Simulation summary

We ran r2SCAN on a (221)-oriented surface of Ta₃Si₂ [P4/mbm] and found that its work function φ is 4.33 eV.

We ran r2SCAN on the (10-10) surface of Ca2Pt6As3 [P-62m] and found that its work function φ is 3.70 eV.

We ran r2SCAN on a (0001)-oriented surface of MnNb₃S₆ [P6₃22] and found that its work function φ is 4.02 eV.

When the (010) surface of ZrNb2C3 [Immm] is calculated with r2SCAN, the work function φ is 3.41 eV.

We ran r2SCAN on a (01-11)-oriented surface of La₉Co₂Pb₃ [P-3m1] (ISPIN = 1) and found that its work function φ is 2.40 eV.

We ran r2SCAN on a (100)-oriented surface of FeSi-type MnSi and found that its work function φ is 4.38 eV.

When a (011)-oriented surface of Pr₂Ga₂Ge [Immm] is calculated with r2SCAN, the work function φ is 3.68 eV.

We ran PBEsol on a (112)-oriented surface of Sr₂Cu₂In [Immm] and found that its work function φ is 3.04 eV.

When a (102)-oriented surface of ErWC₂ [Pnma] is calculated with r2SCAN, the work function φ is 3.41 eV.

When the (103) surface of La2BiO2 [I4/mmm] is calculated with r2SCAN, the work function φ is 2.81 eV.

When a (401)-oriented surface of Y₂B₄C [Pbam] is calculated with r2SCAN, the work function φ is 2.90 eV.

We ran r2SCAN on a (211)-oriented surface of Heusler Ni₂MnGe [Fm-3m] and found that its work function φ is 4.39 eV.

When a (21-31)-oriented surface of Ti₄Al₃ [P6/mmm] is calculated with r2SCAN, the work function φ is 4.11 eV.

When a (11-21)-oriented surface of ε-W₂C is calculated with r2SCAN, the work function φ is 4.72 eV. Measurements on W2C (phase not stated) find a work function of 4.58 eV (thermionic emission).

We ran r2SCAN on a (010)-oriented surface of LuMg₂Ir [Cmcm] and found that its work function φ is 3.08 eV.

We ran r2SCAN on a (103)-oriented surface of Sc₂PdAl [P4/mmm] and found that its work function φ is 3.60 eV.